Na on Cd's site at the perfect screw dislocation in cadmium(II) telluride (CdTe) (F-43m) (Burgers vector 1/2⟨110⟩, line along ⟨110⟩, core structure: shuffle set, in the middle of a six-membered ring, one defect per 18.5 Å of line) was studied in r2SCAN meta-GGA, where its distance from Na to its nearest atom (in the bulk, charge -1) equals 2.95 Å and its Löwdin charge of Na (in the bulk, charge -1) equals 0.60 e.